Calculated properties

m-HfO2, interstitial Ta (Ta(i)), charge +2, spin 1/2, about C1 symmetry, nucleus: Hf with 7 O at 2.05 to 2.25 Å, 3.83 Å from the atom with the most spin by DD-PBE0 on HSE06 geometries (remark: hardly checked against measurements for such a metal; the isotropic part lacks core polarization) -> Hf-177 isotropic HFCC 7.49 MHz, ¹⁷⁷Hf dipolar HFC A_dip (A∥ = A_iso + 2A_dip) 0.42 MHz